{"compound": "C6O3N6", "space_group": "P21", "system": "(11-1) surface", "method": "r2SCAN+D4", "surface formation energy [J m-2]": 0.13}